crystal & symmetry & method & remark & directional harmonic mean hole mass ⟨1/mh*⟩⁻¹ [m_e] \\
\hline
BaScAuTe3 & Cmcm & BEEF-vdW & doubtful: the gap is so narrow that the bands may be inverted & 0.248 \\